Calculated properties

r2SCAN+rVV10 predicts that the (001) surface of monoclinic Y4AsTe2Se [P2/m] (top layer a half-occupied layer of Te, then 2 Y) has a half the trace of the surface stress tensor (tensile positive) of 1.3 N/m.